First-principles data

formula; space group; theory; orientationally averaged effective hole mass (harmonic average) [m0]
Mg2BaAs2O8; R-3, No. 148; r2SCAN; 1.966
AuBa2P; Fm-3m, No. 225; WC; 0.234